DFT results

Q: What does HSE give for MgZnSeS in P3m1?
A: The calculated band-gap energy is 3.05 eV.

Q: What does r²SCAN give for Ag₂MgSiS₄ in I4̄2m?
A: The bulk modulus B_0 is 64 GPa.